rev-vdW-DF2 gives AlH(CH3)I(ads) → Al(CH3)I(ads) + H(ads) on Al3Sc(111) with mixed Al/Sc termination a r(Al···H) of the scissile bond in the transition structure of 2.12 Å, an imaginary frequency of the transition state (magnitude, rigid slab) of 291 cm^-1, a q_Bader(ads) at the TS of -1.10 e and a ZPE difference between transition state and initial state of -0.04 eV.
rev-vdW-DF2 gives the reaction AlH2(iPr-amd)* → AlH(iPr-amd)* + H* on Al-terminated θ-CuAl2(001) (iPr-amd: N,N'-diisopropylacetamidinate) a r(Al···H) of the scissile bond in the transition structure of 2.88 Å, an imaginary frequency of the transition state (magnitude, rigid slab) of 25 cm^-1, a q_Bader(ads) at the TS of -0.99 e and a ZPE difference between transition state and initial state of 0.00 eV.
rev-vdW-DF2 gives the reaction AlH(acac)* → Al(acac)* + H* on Al/Ni-terminated NiAl(110) (acac: acetylacetonate) a r(Al···H) of the scissile bond in the transition structure of 2.53 Å, an imaginary frequency of the transition state (magnitude, rigid slab) of 263 cm^-1, a q_Bader(ads) at the TS of 0.56 e and a ZPE difference between transition state and initial state of -0.06 eV.